Calculated properties

When ScAsO$_{3}$ (R3m) is calculated with MACE-MPA-0 (machine-learned potential), the lowest zone-centre optic mode frequency (negative when imaginary) is 166.0 cm-1.